Sr2C3 (strontium carbide) in Pnnm, #58 was studied in r2SCAN, where its hole effective mass mh* harmonically averaged over directions equals 1.488 mₑ. Cs2La2ZnCdSe6 in Amm2, #38 was studied in r2SCAN, where its hole effective mass mh* harmonically averaged over directions equals 0.724 mₑ.